Computed values

Formula; System; Method; Remark; Result
addition channel of the gas-phase WOCl4 + HI reaction leading to W(OH)Cl4I; -; CCSD(T)//ωB97X-D3(BJ); "not checked against measurements; its basis overbinds saddles with such heavy atoms, so the barrier is probably too low"; activation enthalpy at 298 K (from separated reactants, singlet path) 95.1 kJ/mol
gas-phase reaction HfCl3(NHiPr) → HfHCl3 + HN=CMe2; -; CCSD(T)//PBE0-D3(BJ); "not checked against measurements; the saddle lies below the separated products"; activation enthalpy at 298 K (one step) 157.9 kJ/mol
the gas-phase reaction Al(CH3CH(CH3)O)(CH3)2 + Si(OH)(CH3)(OSiH3)2 → Al(OSi(CH3)(OSiH3)2)(CH3CH(CH3)O)(CH3) + CH4; "second reactant: a molecular model of a silanol beside a methyl; surface modeled: a low-k organosilicate"; PBE0-D3(BJ)//ωB97X-D3(BJ); not checked against measurements; activation enthalpy at 298 K (from separated reactants, singlet path) -49.6 kJ/mol
gas-phase reaction BiI3 + H2O → BiI2(OH) + HI; -; CCSD(T)//ωB97M-V; "not checked against measurements; the saddle lies below the separated products; the barrier from the reactants' complex may be much higher"; activation enthalpy at 298 K (one step, from separated reactants) 80.3 kJ/mol
gas-phase reaction Rh(iPr-amd)(C2H4)2 + NH3 → Rh(NH2)(C2H4)2 + HiPr-amd; iPr-amd: N,N'-diisopropylacetamidinato; CCSD(T)//PBE0-D3(BJ); "not checked against measurements; the saddle lies below the separated products; the barrier from the reactants' complex may be much higher"; activation enthalpy at 298 K (one step, from separated reactants) 10.5 kJ/mol
gas-phase abstraction Ru(dmpd)2 + H → Ru(CH3C(CH2)CHC(CH2)CH2)(dmpd) + H2; dmpd: 2,4-dimethylpentadienyl; ωB97M-V//ωB97X-D3(BJ); this method missed its lab check on activation energies; activation enthalpy at 298 K (from separated reactants, doublet path) 33.9 kJ/mol
the gas-phase reaction GeH3(OtBu) → GeH3(OH) + Me2C=CH2; -; ωB97M(2)//PBE0-D3(BJ); not checked against measurements; activation enthalpy at 298 K (one step) 242.7 kJ/mol
the gas-phase ligand exchange Si(CH3)4 + BH3 → SiH(CH3)3 + BH2CH3; -; CCSD(T)//ωB97X-D3(BJ); not checked against measurements; activation enthalpy at 298 K (from separated reactants, singlet path) 59.6 kJ/mol
gas-phase reaction Sc(OiPr)3 → ScH(OiPr)2 + Me2CO; -; PBE0-D3(BJ); "not checked against measurements; the saddle lies below the separated products; a lower saddle may have been missed"; "activation enthalpy at 298 K (one step) 125.0 kJ/mol; activation entropy at 298 K and 1 bar (one step) -22 J/(mol K)"
gas-phase reaction SiMe2Cl2 + H2O → SiMe2Cl(OH) + HCl; -; ωB97M-V//PBE0-D3(BJ); "not checked against measurements; the barrier from the reactants' complex may be much higher"; "activation enthalpy at 298 K (one step, from separated reactants) 61.9 kJ/mol; Gibbs energy of activation at 298 K and 1 bar (one step, from separated reactants) 106 kJ/mol; Gibbs energy of activation at 500 K and 1 bar (one step, from separated reactants) 137 kJ/mol; Gibbs energy of activation at 700 K and 1 bar (one step, from separated reactants) 169 kJ/mol"
the gas-phase oxidative addition IrH(CO)3 + NH3 → IrH2(NH2)(CO)3; -; PW6B95-D3(BJ)//ωB97X-D3(BJ); the same calculation in ωB97M-V missed its lab check on activation energies; activation enthalpy at 298 K (from separated reactants, singlet path) 138.0 kJ/mol
the gas-phase ligand exchange SiCl4 + AlI3 → SiCl3I + AlClI2; -; CCSD(T)//ωB97X-D3(BJ); "not checked against measurements; its basis overbinds saddles with such heavy atoms, so the barrier is probably too low"; activation enthalpy at 298 K (from separated reactants, singlet path) 78.6 kJ/mol